Simulation summary

[PBEsol] AgAl2LiPd4 (R-3m), nickel atom occupying a silver lattice site (Ni_Ag), 1 in 4: D(E) averaged from about 0.4 eV below to about 0.4 eV above EF = 0.421 states/eV per atom
[rSCAN] Al4RhRu3 (Im-3m): D(E) averaged from about 0.4 eV below to about 0.4 eV above EF = 0.605 states/eV per atom
[LDA] NbSSe (P-6m2) (remark: doubtful): D(E) averaged from about 0.4 eV below to about 0.4 eV above EF = 0.691 states/eV per atom
[PBEsol] AsB2GaSb2 (P3m1), silicon atom occupying a boron lattice site (Si_B) (next to 3 As and 1 Sb), 1 in 8: D(E) averaged from about 0.4 eV below to about 0.4 eV above EF = 0.179 states/eV per atom